Computed values

Within r2SCAN+rVV10, Mg2Zn16P6Se9 (space group C222) is found to have a shear modulus of 35 GPa and a Young's modulus of 90 GPa.

Within r2SCAN+rVV10, gamma-InSe (space group R3m) is found to have a shear modulus of 16 GPa and a Young's modulus of 40 GPa.